{"formula": "the reactant complex of the gas-phase reaction Hf(CH3O)(MeCp)2(CH3) + B(OH)(OSiH3)2 → Hf(OB(OSiH3)2)(MeCp)2(CH3) + CH3OH", "case": "singlet; second reactant: a molecular model of boron's hydroxyl; surface modeled: silica", "xc": "ωB97M-V//ωB97X-D3(BJ)", "remark": "not checked against measurements", "enthalpy at 298 K relative to the separated reactants [kJ/mol]": -43.2}
{"formula": "product complex (PC) for the ligand exchange WF6(g) + Zn(C2H5)2(g) → W(C2H5)F5(g) + Zn(C2H5)F(g)", "case": "spin multiplicity 1", "xc": "PBE0-D3(BJ)//ωB97X-D3(BJ)", "remark": "not checked against measurements", "enthalpy at 298 K relative to the separated reactants [kJ/mol]": -49.3}
{"formula": "the reactant complex of the gas-phase oxidative addition RhCl(PF3)2 + CH3OH → RhH(CH3O)Cl(PF3)2", "case": "singlet", "xc": "r²SCAN-D4//ωB97X-D3(BJ)", "remark": "not checked against measurements", "enthalpy at 298 K relative to the separated reactants [kJ/mol]": -114.4}
{"formula": "the reactant complex of the gas-phase oxidative addition Ru(cymene) + H2O → RuH(cymene)(OH)", "case": "triplet; cymene: p-cymene", "xc": "PW6B95-D3(BJ)//ωB97X-D3(BJ) (ωB97X-V for some structures)", "remark": "not checked against measurements", "enthalpy at 298 K relative to the separated reactants [kJ/mol]": -44.0}
{"formula": "product complex of the gas-phase ligand exchange Pt(acac)2 + AlH(CH3)2 → PtH(acac) + Al(acac)(CH3)2", "case": "singlet; acac: acetylacetonate", "xc": "ωB97M-V//ωB97X-D3(BJ)", "remark": "not checked against measurements", "enthalpy at 298 K relative to the separated reactants [kJ/mol]": -278.2}
{"formula": "reactant complex (RC) for the ligand-exchange reaction RhH(CO)4 + AlCl3 → RhCl(CO)4 + AlHCl2 in the gas phase", "case": "spin multiplicity 1", "xc": "PBE0-D3(BJ)//ωB97X-D3(BJ)", "remark": "not checked against measurements", "enthalpy at 298 K relative to the separated reactants [kJ/mol]": -60.1}
{"formula": "reactant complex (RC) of the protolysis WOF4(g) + HCOOH(g) → WO(HCOO)F3(g) + HF(g)", "case": "spin multiplicity 1", "xc": "PW6B95-D3(BJ)//ωB97X-D3(BJ)", "remark": "not checked against measurements", "enthalpy at 298 K relative to the separated reactants [kJ/mol]": -82.0}
{"formula": "intermediate in the gas-phase protonolysis reaction NbI5 + N2H4 → Nb(NH2NH)I4 + HI", "case": "singlet state, with the old H-N and the new Nb-N as its only reacting bonds", "xc": "r²SCAN-D4//ωB97X-D3(BJ)", "remark": "not checked against measurements", "enthalpy at 298 K relative to the separated reactants [kJ/mol]": -82.8}
{"formula": "product complex of the gas-phase protolysis Ru(EtCp)(dmpd) + N2H4 → Ru(NH2NH)(dmpd) + EtCpH", "case": "singlet; EtCpH: 1-ethylcyclopentadiene, dmpd: 2,4-dimethylpentadienyl", "xc": "r²SCAN-D4//ωB97X-D3(BJ)", "remark": "not checked against measurements", "enthalpy at 298 K relative to the separated reactants [kJ/mol]": 55.1}
{"formula": "an intermediate of the gas-phase ligand exchange WH2Cp2 + AlH3 → WH3Cp + AlH2Cp", "case": "singlet, with both the old and the new bonds", "xc": "ωB97M-V//ωB97X-D3(BJ)", "remark": "not checked against measurements; strong spin-orbit coupling is left out", "enthalpy at 298 K relative to the separated reactants [kJ/mol]": -9.2}
{"formula": "the reactant complex of the gas-phase ligand exchange NbBr5 + AlH(CH3)2 → NbHBr4 + Al(CH3)2Br", "case": "singlet", "xc": "PW6B95-D3(BJ)//ωB97X-D3(BJ)", "remark": "not checked against measurements", "enthalpy at 298 K relative to the separated reactants [kJ/mol]": -37.4}
{"formula": "reactant complex (RC) for the ligand-exchange reaction WOF4 + AlH(CH3)2 → WH(O)F3 + Al(CH3)2F in the gas phase", "case": "spin multiplicity 1", "xc": "PW6B95-D3(BJ)//ωB97X-D3(BJ)", "remark": "not checked against measurements", "enthalpy at 298 K relative to the separated reactants [kJ/mol]": -103.5}